DFT results

At the HSE level, AlSiCN (space group P3m1) shows a lattice thermal conductivity in its best direction at 300 K by the Boltzmann equation in HSE06 of 350.25 W/(m K).
According to r²SCAN, MgRu<sub>2</sub>Sb (space group Fm-3m) has a resistivity at 300 K of a square wire 8 nm wide in r2SCAN of 15.2 μΩ cm.
According to r2SCAN+rVV10, ZnMnAl<sub>4</sub>Se<sub>8</sub> (space group P-4) has a density of 4.22 g/cm³, an energy above competing phases of 1 meV/atom and a cohesive energy of 3.96 eV/atom.
According to r2SCAN+U, Ni<sub>2</sub>AuTeO<sub>6</sub> (space group P1) has a density of 7.65 g/cm³ and an energy above competing phases of 139 meV/atom.
According to the Bethe-Salpeter equation (on r2SCAN's bands), SrSeO4 (space group P21/c) has a binding energy of the lowest singlet exciton by the Bethe-Salpeter equation of 1.637 eV, a height of the lowest singlet exciton above the lowest triplet of 529.7 meV, a best-polarised oscillator strength of the first bright exciton of 0.8 per nm³, a total oscillator strength of the first bright exciton of 0.28 per nm³, a separation of the lowest singlet from the first that isn't dark of 1035 meV and a height of the first bright exciton above the lowest singlet of 1035 meV.
At the GGA-PBEsol level, YAgBi<sub>2</sub> (space group P4/nmm) shows a phonon-limited resistivity at 300 K of 18.9 μΩ cm.
At the Meep, on r2SCAN with the gap of HSE06 level, AgNiPd<sub>2</sub>O<sub>6</sub> (space group C2/m) shows a contrast of the mask's dense lines of 98.2 % and a mask's difference in best focus between two pitches of 5.7 nm.
According to r²SCAN, AlV<sub>3</sub>O<sub>9</sub> (space group C2/c) (window: 700 1400) has a strongest Raman line between 700 and 1400 cm⁻¹ of 1018 cm⁻¹, a scattering efficiency of the strongest Raman line between 700 and 1400 cm⁻¹ of 627.2 10⁻⁹ per cm and steradian, a scattering efficiency of all the Raman lines between 700 and 1400 cm⁻¹, longitudinal ones aside of 749.3 10⁻⁹ per cm and steradian, a share of the strongest Raman line between 700 and 1400 cm⁻¹ in the spectrum's area of 45 % and a highest vibration at Γ, without the longitudinal shift of 1053 cm⁻¹.
At the r²SCAN level, Sr2RhGa (space group R3m) shows a width of the hyperbolic range of photon energy of 0.00 eV, a chroma C* of 1, a lightness L* of 77, a redness a* of 0.00, a yellowness b* of -1 and a least plasma energy over polarisations of 3.31 eV.
According to r²SCAN, BiZnVO5 (space group P21/c) has a lattice thermal conductivity along a at 300 K by the Boltzmann equation in r2SCAN of 1.70 W/(m K), a lattice thermal conductivity along b at 300 K by the Boltzmann equation in r2SCAN of 1.38 W/(m K), a lattice thermal conductivity along c at 300 K by the Boltzmann equation in r2SCAN of 1.79 W/(m K), a free path beyond which half of the heat is carried at 300 K by the Boltzmann equation in r2SCAN of 19.3 nm, a mean lattice thermal conductivity with one isotope of each element at 300 K by the Boltzmann equation in r2SCAN of 1.61 W/(m K) and a share of the heat-carrying phonons' scattering that is by four-phonon collisions at 300 K by the Boltzmann equation in r2SCAN of 11.0 %.
At the r²SCAN level, the (210) surface of Mg5Ag3 (space group I4/mcm) shows a surface energy of 0.99 J/m2.
At the r2SCAN, without spin-orbit coupling, over all directions level, SrNb<sub>2</sub>Sb<sub>2</sub>O<sub>9</sub> (space group I4/mmm) shows a mean electron effective mass of 0.55 m_e.
At the DD-r2SCANH with spin-orbit coupling level, Bi<sub>2</sub>Si<sub>3</sub>O<sub>9</sub> (space group P6<sub>3</sub>/m) shows an excess of the least direct gap over the band gap by DD-r2SCANH of 0.00 eV.
According to anisotropic Eliashberg theory in r2SCAN, Y<sub>3</sub>NiZn<sub>3</sub>Ge<sub>2</sub> (space group P-62m) has a superconducting temperature by anisotropic Eliashberg theory in r2SCAN, with any correction for spin-orbit coupling of 0.2 K.
At the isotropic Eliashberg theory in r2SCAN level, cubic perovskite ScRh<sub>3</sub>B shows a superconducting temperature by isotropic Eliashberg theory of 0.0 K.
At the r²SCAN level, In3GaP4 (space group P-43m) shows a lattice thermal conductivity along a at 300 K by the Boltzmann equation in r2SCAN of 49.12 W/(m K), a lattice thermal conductivity along b at 300 K by the Boltzmann equation in r2SCAN of 49.12 W/(m K), a lattice thermal conductivity along c at 300 K by the Boltzmann equation in r2SCAN of 49.12 W/(m K), a free path beyond which half of the heat is carried at 300 K by the Boltzmann equation in r2SCAN of 519.6 nm, a mean lattice thermal conductivity with one isotope of each element at 300 K by the Boltzmann equation in r2SCAN of 49.91 W/(m K) and a share of the heat-carrying phonons' scattering that is by four-phonon collisions at 300 K by the Boltzmann equation in r2SCAN of 26.2 %.